Calculated properties

[HSE] RuH (Fm-3m), (110) surface, 8.4 Å film (remark: doubtful: it includes the strain energy of another functional's geometry): E_surf = 2.44 J m-2
[r²SCAN] Hg5S3Se2 (100) (#5), t_film = 18.9 Å (remark: doubtful: it includes the strain energy of another functional's geometry): E_surf = 0.28 J m-2
[GGA-PBEsol] BaPtGa (P213), (001) surface, 13.6 Å film: E_surf = 0.84 J m-2
[PET-OMat-S (machine-learned potential)] PdNi4 (100) (#12), t_film = 3.6 Å: E_surf = 1.98 J m-2